Calculated properties

compound  method  remark  valence offset (film less substrate) [eV]  conduction offset (film less substrate) [eV]
F-43m HfPdSn(110) on P-62m NaO(10-10)  r2SCAN+rVV10 with HSE06 band edges  -  3.20  -0.193
orthorhombic SrBi2Ta2O9 (100) on an orthorhombic SiS2 (010) substrate  r2SCAN+rVV10 with HSE06 band edges  -  -0.982  -1.12
Pnma GdScO3(110) on P63/mmc MoS2(0001)  r2SCAN+rVV10 with HSE06 band edges  4f levels left out  -0.476  4.36
tetragonal Si3Ge (110) [diamond structure (100)] on a trigonal CaMg2Sb2 (0001) substrate  r2SCAN+rVV10 with HSE06 band edges  -  -0.0424  -0.392
Cc Ga2Se3(010) on Pnma CaTiO3(001)  r2SCAN+rVV10 with HSE06 band edges  -  2.71  0.840
wurtzite-stannite Cu2ZnSiS4 (010) on an orthorhombic MoO3 (100) substrate  r2SCAN+rVV10 with HSE06 band edges  -  2.36  1.86
I41/a SrMoO4(112) on I4122 CdAs2(100)  r2SCAN+rVV10 with HSE06 band edges  -  -3.98  0.290
cubic CaF2 (111) on a tetragonal Bi2O2Se (101) substrate  r2SCAN+rVV10 with HSE06 band edges  -  -5.07  3.47